When Hg2PbGeP4 in I-4 is calculated with DFT (r2SCAN), the atomic volume is 25 Å3/atom. When tetragonal AlCu2BSe4 in #82 is calculated with hybrid DFT (HSE06), the atomic volume is 19 Å3/atom. We ran MACE-MPA-0 (machine-learned potential) on tetragonal Ag2Y3Lu in #123 and found that its atomic volume is 27 Å3/atom. When monoclinic MgB2O4 in #15 is calculated with vdW-DF2, the atomic volume is 8 Å3/atom. When hexagonal InPt5 in #189 (-1.6% (0001) biaxial strain) is calculated with mBEEF, the atomic volume is 15 Å3/atom. When monoclinic ordered SrHf0.5Zr0.5O3 in #6 is calculated with DFT (r2SCAN), the atomic volume is 19 Å3/atom. When rhombohedral ScGeSbTe4 in #160 (+1.5% (0001) biaxial strain) is calculated with DFT (LDA), the atomic volume is 29 Å3/atom. When orthorhombic SnCdLi2Te2Se2 in #42 is calculated with MACE-MPA-0 (machine-learned potential), the atomic volume is 30 Å3/atom.